With r²SCAN+rVV10, we obtain for Ag8CuCd3Sn4Se12S4 (space group Cm) a formation energy from the elements of -0.35 eV per atom.
Calculations on bismuth magnesium oxide (Bi₂MgO₄) (space group C2/m) with r2SCAN meta-GGA yield a density ρ of 7.99 g/cm3, an energy relative to competing phases of 49 meV atom⁻¹ and an E_coh of 4.24 eV per atom.
With r²SCAN+D4, we obtain for cyclooctasulfur monoxide (S₈O) (space group Pca2₁) a density ρ of 2.12 g/cm3 and an energy relative to competing phases of 50 meV atom⁻¹. Experimentally, it has a density of 2.13 g/cm³.
Calculations on calcium nickel germanide (CaNiGe) (space group P2₁/c) with revTPSS yield a density ρ of 5.04 g/cm3 and a density of states at the Fermi energy of 0.32 per eV per atom.
Calculations on Cs2SiP2 (space group Ibam) with the study of doping limits (r²SCAN, against HSE06's band edges) yield an n-type Fermi-level limit below E_C of 0.03 eV.
Calculations on HoMgIn (space group P-62m) with r2SCAN meta-GGA yield a density ρ of 6.76 g/cm3, an energy relative to competing phases of -98 meV atom⁻¹ and a density of states at the Fermi energy of 0.13 per eV per atom.
Calculations on barium zinc oxide (BaZn₂O₃) (space group Immm) with the study of doping limits (r²SCAN, against HSE06's band edges) yield an n-type Fermi-level limit below E_C of 0.27 eV and a p-type Fermi-level pinning energy above the valence-band maximum of 0.68 eV.
With HSE06 hybrid DFT, we obtain for Cu2CdSiTeS3 (space group Cm) a theoretical band-gap energy of 1.74 eV.
Calculations on Mg₂Cd₂Te₃Se (111̄) (space group C2) with HSE06, as a correction to r²SCAN+rVV10 yield a HSE06-calculated ionization energy (IE) of 6.14 eV and a HSE06 electron affinity of 3.81 eV.
With r²SCAN+rVV10, we obtain for skutterudite Sn₃Ir₂Se₃ (101̄1) an electron work function of 4.58 eV.
Calculations on barium silver telluride (BaAg₂Te₂) (space group Pnma) with HSE06 hybrid DFT yield a N_v*K* for holes (HSE06) of 1.1, a m_h* in the lightest direction (HSE06) of 0.22 m0, a HSE06-calculated hole mass m_h along the highest-mass direction of 0.89 m0, a min[E_VB1(k) − E_VB2(k)] for the top two valence bands near the VBM (HSE06) of 0.15 eV, an assured valence-band Fermi surface complexity factor N_v*K* from HSE06 of 1.1 and an assured HSE06 hole DOS effective mass of 0.46 m0.
With r²SCAN+rVV10, we obtain for SbSiTe₃ (space group R3̄) a mean atomic volume of 32.4 A^3/atom.